Calculated properties

Crystal & Symmetry & Theory & Result \\
\hline
Ba2Eu3Cu2Mn2O12 & I4/mmm & r2SCAN+U & NN Mn–O separation 1.83 Å; NN Cu–O separation 1.94 Å; NN Eu–O separation 2.32 Å; NN Ba–O separation 2.75 Å \\
Cs3AlBi2 & Ibam & r2SCAN+rVV10 & avg. Bader vol. (Cs) 43.7 Å³; avg. Bader vol. (Al) 15.3 Å³; avg. Bader vol. (Bi) 61.0 Å³ \\
colquiriite-type LiSrGaF6 & - & r2SCAN shifted to the HSE06 gap & no(589 nm) 1.42; RI at 589 nm (along c) 1.43 \\
Tl2CeS2Br2 & I4/mmm & r2SCAN+rVV10 & energy offset between the first and second valence bands 0.66 eV \\